Calculations on Be2Cd3STe4 in Imm2, orthorhombic (at a pressure of 8 GPa) with DFT-PBEsol (remark: doubtful) yield an ε(0) of 10.7.
With DFT-PBEsol, we obtain for Ca2SeH2 in I4/mmm, tetragonal an ε(0) of 14.2.
Calculations on Mg2HfO4 in C2/m, monoclinic (-2.25% biaxial strain parallel to (100)) with DFT (r2SCAN) yield an ε(0) of 12.2.
Calculations on Li2LaBiTe4 in P2/m, monoclinic (fixed Li2YBiTe4 cell) with DFT-PBEsol yield an ε(0) of 37.2.
With DFT-PBEsol, we obtain for ordered GaInTe0.5S1.5Se in P1, triclinic (remark: doubtful) an ε(0) of 12.4.
With DFT (r2SCAN), we obtain for orthorhombic Bi2SiO5 in Cmc21, orthorhombic ([001], [010] shear strain component = +3.6%) an ε(0) of 32.0. As measured, unstrained Bi2SiO5 (orthorhombic, Cmc21) has a static permittivity of 30.
With DFT-PBEsol, we obtain for LiCdBO3 in P-1, triclinic an ε(0) of 8.1.
Calculations on Ba2AuO2Br in R-3m with DFT-PBEsol yield an ε(0) of 9.0.